First-principles data

Crystal, Symmetry, Functional, Result
Ag3Se2, "Fdd2, no. 43", r2SCAN, calculated E_g 0.00 eV
V2RuC, "R-3m, no. 166", r2SCAN, reflectance at a wavelength of 450 nm 61 %; reflectance at a wavelength of 550 nm 63 %; reflectance at a wavelength of 633 nm 64 %; reflectance at a wavelength of 650 nm 65 %
Cs2Sr2NpO6, C2/m, r2SCAN, distance between the nearest neptunium and oxygen atoms 2.09 Å; distance between the nearest strontium and oxygen atoms 2.51 Å; distance between the nearest cesium and oxygen atoms 3.03 Å
Ba2PdAu3In4, "P-4m2, no. 115", r2SCAN, avg. Bader charge (Ba) 1.33 e; avg. Bader charge (Pd) -0.74 e; avg. Bader charge (Au) -1.11 e; avg. Bader charge (In) 0.35 e